Simulation summary

Formula & Space group & Case & Functional & Remark & Result \\
\hline
amorphous InGaZnO4 of low density (5.53 g/cm³) & - & O atom (bonded to 1 In and 2 Zn; 2.63 Å from the defect) at interstitial H (charge -1; as H on metal; nearest metals Ga at 1.7 Å, Zn at 1.8 Å, Zn at 2.1 Å, Zn at 3.3 Å and Ga at 3.7 Å) & r²SCAN & such values missed their lab check; a learned potential made the glass; usually not the lowest form at this charge; includes a lasting rearrangement of the glass & ¹⁷O NMR quadrupolar coupling parameter C_Q 4.22 MHz; η (EFG) 0.78 \\
isolated neutral Sc–Ba atom pair & - & most stable electronic state found within the spin-unrestricted approach & scalar-relativistic MP2 & unlike r2SCAN's & number of unpaired electrons (n_α − n_β) at r = 0.4 Å 3; number of unpaired electrons (n_α − n_β) at r = 0.45 Å 1; number of unpaired electrons (n_α − n_β) at r = 1.4 Å 3 \\
α-quartz SiO2 & P3221 & C on Si's site next to interstitial Na, charge +1, C1 symmetry, local vibrational mode: the 5th highest of 5, in a phonon gap & r²SCAN & its lab check passed, but had no case like this; may lie within the host's longitudinal optical band & mode frequency (harmonic) 892 cm^-1; harmonic frequency with ¹³C substituted for ¹²C at the defect C atom 886 cm^-1 \\
WF₆ on the monoclinic HfO₂(1̄11) facet, hydroxylated with 2.3 terminal and 2.3 bridging OH per nm² and carrying 2.3 H₂O per nm² & - & molecularly adsorbed at 0.76 per nm² & r2SCAN+rVV10 & not checked against measurements; a bond of the surface opens & adsorption energy E_ads (negative = exothermic) -2.77 eV \\
clean Ru(0001) & - & bis(cyclopentadienyl)ruthenium adsorbed on a full inhibitor layer of trimethoxy(propyl)silane (bound by Si(nPr)(OMe)3 → SiC6H15O3* + ½ H2; 1.9 per nm²), less one molecule per cell,, 1.57 nm² surface unit cell & transition-state theory on optB88-vdW//r2SCAN+rVV10 & not checked against measurements; it binds more strongly between the inhibitors; rates may be too high at low temperature; with estimated vibrations & k_B T² d ln k_des/dT for molecular desorption at 250 °C 1.04 eV; base-10 logarithm of the rate constant for desorption of the intact molecule in s⁻¹ at 150 °C 3.9; base-10 logarithm of the rate constant for desorption of the intact molecule in s⁻¹ at 250 °C 6.3; base-10 logarithm of the rate constant for desorption of the intact molecule in s⁻¹ at 350 °C 7.8 \\
Mo(110)-(2×1) with 0.5 ML of O in threefold hollow sites & - & surface Mo atom (bonded to 2 O and 10 Mo, and to F of the adsorbate; 1.1 Å below the adsorbate-free surface's top heavy atom) beside the adsorbed product of the step WF6 → WF5* + F*, adsorbed at a surface density of 0.89 × 10¹⁴ per cm² & PBEsol ΔSCF on r2SCAN+rVV10 geometries & its lab check passed, but had no case like this; the product may have lower forms & Mo 3d5/2 core-level binding energy (CLBE, Fermi-level reference, aligned to one measured peak) 228.33 eV; binding energy offset of the molybdenum 3d5/2 photoemission peak from the substrate's own peak 0.43 eV \\
Au₂Nb & P6/mmm, hexagonal & single-crystalline, specularity parameter p = 0, average over crystal orientations & PBEsol + a Boltzmann size-effect model & not checked against measurements; its bulk resistivity comes from a calculation that missed its lab check; the phonons aren't converged; the lattice has imaginary phonons at 295 K in one or more functionals & resistivity of a 5 nm wide square wire at 295 K 64.7 μΩ cm; resistivity of a 10 nm wide square wire at 295 K 41.7 μΩ cm; resistivity of a 20 nm wide square wire at 295 K 30.1 μΩ cm; resistivity of a 50 nm wide square wire at 295 K 23.3 μΩ cm \\
a-Si₃N₄ slab terminated by NH₂ (4.3 nm⁻²) and NH (4.3 nm⁻²) & - & reaction N-H* + Ru(tmm)(CO)3 → N-Ru(CO)3(tmm·H)* (Ru(tmm)(CO)3 = tricarbonyl(trimethylenemethane)ruthenium) at a full inhibitor layer of butanoic acid (bound by nPrCOOH + NH2* → C4H7O2* + NH3; 4.3 per nm²), less one molecule per cell,, 1.16 nm² slab cell, gas phase at 10 Pa & transition-state theory on r2SCAN+rVV10 & not checked against measurements; its edge-sharing tetrahedra may be unusually reactive; no saddle was found; one patch of a glass that a learned potential made; the product can fall back, so it assumes a further step that takes 1 s; the products lie above the transition state; the slab has a lower form; with estimated vibrations & log10 of the site-normalised net rate (s⁻¹) at 150 °C, parallel reactions not considered -29.2; log10 of the site-normalised net rate (s⁻¹) at 250 °C, parallel reactions not considered -26.2; log10 of the site-normalised net rate (s⁻¹) at 350 °C, parallel reactions not considered -24.2 \\
H-covered Si(110) & - & reaction PH3(g) + H* → PH2* + H2(g) (exchange with a surface group; the two bonds swap partners) at a surface Si atom, 1.25 nm² cell & transition-state theory on rev-vdW-DF2//r2SCAN+rVV10 & not checked against measurements & log10 of the gas-surface reaction rate in s⁻¹ per free site at a reactant gas pressure of 1 Torr and 400 °C -11.6; log10 of the gas-surface reaction rate in s⁻¹ per free site at a reactant gas pressure of 1 Torr and 600 °C -8.2; log10 of the gas-surface reaction rate in s⁻¹ per free site at a reactant gas pressure of 1 Torr and 800 °C -6.0; log10 of the gas-surface reaction rate in s⁻¹ per free site at a reactant gas pressure of 1 Torr and 1000 °C -4.4 \\
4H-SiC & P63mc & Au on C's site, 4H polytype, hexagonal (h) C site, charge +1 & HSE & from a small supercell, whose images affect the defect strongly & Au self-force constant along the softest principal axis 15.9 eV/Å²; intermediate principal value of the onsite force-constant tensor Φ_ii of the gold atom 15.9 eV/Å²; on-site IFC of Au (stiffest axis) 29.7 eV/Å² \\